Simulation summary

When the (010) surface of Pb2CdS2Se (P1) (8.4 Å film) is calculated with DFT (r2SCAN), the theoretical band gap is 1.52 eV.
When nitrogen on the oxygen site (site 1 of 3) in orthorhombic SiO2 (Pnnm) (N doping level: 3.12%) is calculated with r²SCAN+D4, the net spin moment of the cell is 1 μB and the largest spin moment on one atom is 0.611 μB.
We ran hybrid DFT (HSE06) on orthorhombic ordered In0.25Ga0.75P0.25Sb0.75 (Amm2) and found that its lattice constant a is 4.299 Å, its lattice constant b is 8.565 Å, its lattice constant c is 12.17 Å, its density is 5.337 g/cm³, its mean distance to the nearest neighbour is 2.538 Å and its mean distance from P to its 4 nearest neighbours is 2.509 Å.
We ran rVV10 on chlorine on the tellurium site (site 2 of 2) in triclinic ordered GaTe0.25Se0.625S0.125 (P1) (1 of 4 replaced) and found that its substitution energy is -0.57 eV.